First-principles data

r2SCAN meta-GGA predicts that the (111) surface of WIr3 (Pm-3m) (4.5 Å film) has a surface energy per unit area of 2.48 J m-2.
r2SCAN+SOC gives the point defect Al<sub>i</sub><sup>×</sup> in La<sub>2</sub>Rh<sub>4</sub>AlGe<sub>3</sub> (P-4m2) (30-atom host supercell, chemical potentials taken from the elemental phases) (remark: doubtful: it includes the strain energy of another functional's geometry) an E<sub>form</sub> of 1.72 eV.